Simulation summary

1. In₂GaAs₃ (I4̄m2, #119): PET-MAD-S 1.6 (machine-learned potential) C44 40.31 GPa, Hill-averaged Poisson ratio 0.277, empirically estimated Vickers hardness 4.538 GPa, longitudinal sound speed in the polycrystalline material 4.220 km/s, transverse wave speed cT in a polycrystalline solid 2.343 km/s, Debye temperature from elastic constants 260.6 K
2. KBa₄P₃O (I4/mcm, #140): SevenNet-0 (machine-learned potential) C44 9.68 GPa, Hill-averaged Poisson ratio 0.297, longitudinal sound speed in the polycrystalline material 3.281 km/s, transverse wave speed cT in a polycrystalline solid 1.763 km/s, Debye temperature from elastic constants 188.0 K